DFT results

formula; system; theory; remark; result
Al(CH3)3 adsorbed on Al/Ni-terminated NiAl(110) precovered with 1.2 iPr-amd per nm²; 1.64 nm² cell, iPr-amd: N,N'-diisopropylacetamidinate; rev-vdW-DF2; -; "Bader charge on the adsorbate (net) -0.18 e; Δφ on adsorption 0.07 eV; highest adsorbate normal-mode frequency (harmonic approximation) 3005 cm^-1"
N2O adsorbed on bare RuAl(110); coverage 1.00 per nm², intact; r2SCAN+rVV10; at best metastable, as a reacted form is lower in r2SCAN+rVV10; "Bader charge on the adsorbate (net, positive for electron loss) -0.82 e; ΔΦ 0.50 eV"
trifluoroacetylacetone (enol) adsorbed on bare Ru(0001); non-dissociative adsorption, θ = 0.99 nm⁻²; r2SCAN+rVV10; -; "Bader charge on the adsorbate (net, positive for electron loss) -0.88 e; ΔΦ -0.28 eV"
atomic I adsorbed on Al-terminated θ-CuAl2(001) precovered with 13.7 O per nm²; periodic surface cell of 1.46 square nanometres; rev-vdW-DF2; "the surface itself rearranges; the layer rearranges into a lower form than its reference; the layer has a lower arrangement that the search missed; may include a further rebuilding of the surface"; "Bader charge on the adsorbate (net) -0.72 e; Δφ on adsorption 0.08 eV; highest adsorbate normal-mode frequency (harmonic approximation) 122 cm^-1"
CoCp(CO)2 adsorbed on Si(100)-(2×1), with one OH and one H on each dimer, and every OH on the same side of the row; coverage 0.85 per nm², intact; r2SCAN+rVV10; -; "Bader charge on the adsorbate (net, positive for electron loss) 0.05 e; ΔE_vac on adsorption -0.19 eV"
H2Se adsorbed on the clean TiN(100) surface; non-dissociative adsorption, θ = 0.86 nm⁻²; r2SCAN+rVV10; the program warned about an electronic state; "Bader charge on the adsorbate (net, positive for electron loss) 0.01 e; ΔΦ -0.21 eV"
cyclo[CH(O)CHCHCHCH]* on W(110); -; rev-vdW-DF2; -; "Bader charge on the adsorbate (net) -1.66 e; adsorption-induced work function shift Δφ for a surface area of 1.14 nm² per adsorbate -0.68 eV; highest adsorbate normal-mode frequency (harmonic approximation) 3060 cm^-1"
CH3COOH on the clean Mo(110) surface; non-dissociative adsorption, θ = 0.89 nm⁻²; r2SCAN+rVV10; -; "Bader charge on the adsorbate (net, positive for electron loss) -1.01 e; ΔΦ -0.65 eV"
Co(CH2CHCH) adsorbed on the Co/Si-terminated CoSi(100) surface; -; rev-vdW-DF2; -; "Bader charge on the adsorbate (net) -0.47 e; adsorption-induced work function shift Δφ for a surface area of 1.17 nm² per adsorbate -0.24 eV; highest adsorbate normal-mode frequency (harmonic approximation) 3102 cm^-1"
AlI2 adsorbed on the Al/Co-terminated CoAl(110) surface; -; rev-vdW-DF2; "a bond is so stretched that an adsorbate may be little more than its pieces; some starts fell apart, so it may be short-lived"; "Bader charge on the adsorbate (net) 0.40 e; adsorption-induced work function shift Δφ for a surface area of 0.91 nm² per adsorbate -0.04 eV; highest adsorbate normal-mode frequency (harmonic approximation) 448 cm^-1"
NH2/Al3Ti(110) (Al-terminated); -; rev-vdW-DF2; -; "Bader charge on the adsorbate (net) -0.89 e; adsorption-induced work function shift Δφ for a surface area of 1.4 nm² per adsorbate -0.34 eV; highest adsorbate normal-mode frequency (harmonic approximation) 3395 cm^-1"
SiHCl3 adsorbed on bare C54-TiSi2(001); coverage 0.64 per nm², intact; r2SCAN+rVV10; "the thin slab distorts; the surface is metastable, as it has a lower form; at best metastable, as a reacted form is lower in r2SCAN+rVV10"; "Bader charge on the adsorbate (net, positive for electron loss) -0.11 e; ΔΦ -0.26 eV"
NH2 adsorbed on the α-cristobalite SiO2 (101) surface (4.9 single silanols nm⁻²); non-dissociative adsorption, θ = 0.61 nm⁻²; r2SCAN+rVV10; -; "Bader charge on the adsorbate (net, positive for electron loss) 0.05 e; ΔE_vac on adsorption -0.32 eV; unsigned net spin moment of the adsorbate by Hirshfeld population analysis 0.98 μ_B"
trifluoroacetylacetone (enol) adsorbed on bare Cu(111); non-dissociative adsorption, θ = 1.14 nm⁻²; r2SCAN+rVV10; -; "Bader charge on the adsorbate (net, positive for electron loss) -0.10 e; ΔΦ -0.62 eV"
MoO2Cl2 adsorbed on the bare (0001) facet of Co; non-dissociative adsorption, θ = 1.19 nm⁻²; r2SCAN+rVV10; "partly dissociated, with a bond stretched by over 18%; at best metastable, as a reacted form is lower in r2SCAN+rVV10"; "Bader charge on the adsorbate (net, positive for electron loss) -1.25 e; ΔΦ 0.33 eV; unsigned net spin moment of the adsorbate by Hirshfeld population analysis 0.48 μ_B"
Rh(CH2CHCH2)(CO) adsorbed on the Al/Rh-terminated RhAl(110) surface; -; rev-vdW-DF2; -; "Bader charge on the adsorbate (net) -0.80 e; adsorption-induced work function shift Δφ for a surface area of 1.01 nm² per adsorbate -0.45 eV; highest adsorbate normal-mode frequency (harmonic approximation) 3131 cm^-1"
SiF2 on fluorinated m-HfO2(-111), surface F density 18.3 × 10¹⁴ cm⁻²; non-dissociative adsorption, θ = 0.76 nm⁻²; r2SCAN+rVV10; "the surface is metastable, as it has a lower form; a bond of the surface opens"; "Bader charge on the adsorbate (net, positive for electron loss) 0.08 e; ΔE_vac on adsorption 0.09 eV"
RuO4 on a free-standing graphene monolayer; non-dissociative adsorption, θ = 0.77 nm⁻²; r2SCAN+rVV10; -; "Bader charge on the adsorbate (net, positive for electron loss) -0.26 e; ΔΦ 1.21 eV"
CH2CHCHC adsorbate on the silicon-terminated (112) face of tetragonal-phase WSi2; -; rev-vdW-DF2; the surface itself rearranges; "Bader charge on the adsorbate (net) -2.20 e; adsorption-induced work function shift Δφ for a surface area of 1.24 nm² per adsorbate -0.25 eV; highest adsorbate normal-mode frequency (harmonic approximation) 3034 cm^-1"
Me-amd adsorbed on Ru/Si-terminated CsCl-type RuSi(110); Me-amd: N,N'-dimethylacetamidinate; rev-vdW-DF2; -; "Bader charge on the adsorbate (net) -0.36 e; adsorption-induced work function shift Δφ for a surface area of 0.97 nm² per adsorbate -1.24 eV; highest adsorbate normal-mode frequency (harmonic approximation) 3067 cm^-1"
CH3(ads) on I-precovered Ir(111) with an I areal density of 5.8 × 10^14 cm⁻²; periodic surface cell of 1.03 square nanometres; rev-vdW-DF2; -; "Bader charge on the adsorbate (net) -0.17 e; Δφ on adsorption 0.02 eV; highest adsorbate normal-mode frequency (harmonic approximation) 3027 cm^-1"
atomic H adsorbed on fluorinated MgO(111), with 13.1 bridging F per nm²; coverage 1.09 per nm²; r2SCAN+rVV10; -; "Bader charge on the adsorbate (net, positive for electron loss) 0.01 e; ΔE_vac on adsorption 0.01 eV; unsigned net spin moment of the adsorbate by Hirshfeld population analysis 0.93 μ_B"
AlMe2(OiPr) adsorbed on bare Ti(0001); non-dissociative adsorption, θ = 0.84 nm⁻²; r2SCAN+rVV10; "the slab's magnetism is unchecked; the slab's magnetism is probably much exaggerated; at best metastable, as a reacted form is lower in r2SCAN+rVV10; some Bader basins are ill defined"; Bader charge on the adsorbate (net, positive for electron loss) -1.65 e
SiH4/β-Ga2O3(010) adsorption system, bare surface; non-dissociative adsorption, θ = 0.73 nm⁻²; r2SCAN+rVV10; "partly dissociated, with a bond stretched by over 18%; the surface is metastable, as it has a lower form; at best metastable, as a reacted form is lower in r2SCAN+rVV10"; "Bader charge on the adsorbate (net, positive for electron loss) 0.51 e; ΔE_vac on adsorption 0.18 eV"
COH adsorbed on the Co/Si-terminated CoSi2(110) surface; -; rev-vdW-DF2; -; "Bader charge on the adsorbate (net) -1.45 e; adsorption-induced work function shift Δφ for a surface area of 1.21 nm² per adsorbate -0.16 eV; highest adsorbate normal-mode frequency (harmonic approximation) 3590 cm^-1"
B2 adsorbed on the Rh(211) surface; -; rev-vdW-DF2; -; "Bader charge on the adsorbate (net) 0.26 e; adsorption-induced work function shift Δφ for a surface area of 1.07 nm² per adsorbate 0.10 eV; highest adsorbate normal-mode frequency (harmonic approximation) 578 cm^-1"
atomic N adsorbed on amorphous Si3N4 with 4.3 NH2 and 4.3 NH per nm²; coverage 0.86 per nm²; r2SCAN+rVV10; "one small patch, and a learned potential made the glass; the surface is metastable, as it has a lower form; a bond of the surface opens"; "Bader charge on the adsorbate (net, positive for electron loss) -0.95 e; ΔE_vac on adsorption 0.25 eV; unsigned net spin moment of the adsorbate by Hirshfeld population analysis 0.54 μ_B"
HexSH adsorbed on bare Cu2O(111); non-dissociative adsorption, θ = 0.81 nm⁻²; r2SCAN+rVV10; -; "Bader charge on the adsorbate (net, positive for electron loss) 0.16 e; ΔE_vac on adsorption -1.08 eV"
SiCl4 adsorbed on GaAs(100)-(2×2), ending in As-S pairs; coverage 0.78 per nm², intact; r2SCAN+rVV10; -; "Bader charge on the adsorbate (net, positive for electron loss) -0.02 e; ΔE_vac on adsorption -0.22 eV"
CH2CH2OH adsorbed on the Ni(111) surface; -; rev-vdW-DF2; -; "Bader charge on the adsorbate (net) -0.17 e; adsorption-induced work function shift Δφ for a surface area of 0.85 nm² per adsorbate -0.93 eV; highest adsorbate normal-mode frequency (harmonic approximation) 3588 cm^-1"
Mo(CH3C(CH2)(CH3)N) adsorbed on Mo/N-terminated β-Mo2N(001); -; rev-vdW-DF2; -; "Bader charge on the adsorbate (net) -0.68 e; adsorption-induced work function shift Δφ for a surface area of 1.08 nm² per adsorbate -0.28 eV; highest adsorbate normal-mode frequency (harmonic approximation) 3014 cm^-1"
MeNH2 adsorbed on fluorinated α-Al2O3(0001), with 15.3 bridging F per nm²; coverage 0.73 per nm², intact; r2SCAN+rVV10; -; "Bader charge on the adsorbate (net, positive for electron loss) 0.04 e; ΔE_vac on adsorption -0.47 eV"